DFT results

PBEsol+DMFT predicts that tetragonal Ni₃Pd(110) (#123) (thickness t = 3.6 Å) has a long-time d-shell moment in the paramagnet (maximum over sites) of 0.773 μB, a largest instantaneous d-shell magnetic moment of 1.042 μB and an effective mass enhancement of 7.121.
AM05 predicts that trigonal GaMnMoN (#164) has a DOS near EF (about ±0.4 eV) of 0.658 states/eV per atom, a DOS spin polarization near EF of -28.48 % and a largest atomic spin magnetic moment of 1.594 μB.
r²SCAN+D3(BJ)-ATM predicts that Hf substituting for Ti (site 1 of 2) in NbTi3O8 (C2/m) (1 in 12) has a DOS near EF (about ±0.4 eV) of 0.474 states/eV per atom.
r²SCAN predicts that the (11-20) surface of Hf4C2SiGe (P-6m2) (8.1 Å film) has a vacuum work function of 3.38 eV.
HSE06 gives tetragonal GaInNa₂S₄ (#82) an enthalpy of formation of -1.02 eV/atom.
r²SCAN+rVV10 gives monoclinic Co₃Fe₂Ni₄(100) (#12) (thickness t = 10.0 Å) a vacuum work function of 4.39 eV.
PET-OMat-S (machine-learned potential) gives orthorhombic Ge₃Zr(001) (#63) (thickness t = 5.7 Å) a surface energy γ of 1.03 J/m2.
r²SCAN gives a neutral tungsten-on-titanium antisite (W_Ti) in rhombohedral TiW₆ (#166) (28-atom supercell) a DOS near EF (about ±0.4 eV) of 0.393 states/eV per atom.